* AlLa₂Te [Cmcm]: r2SCAN+rVV10 calculated VBM–CBM gap 0.00 eV
* As₂CoO₆ [P3̄1m]: r2SCAN+U+rVV10 enthalpy of formation -1.44 eV atom⁻¹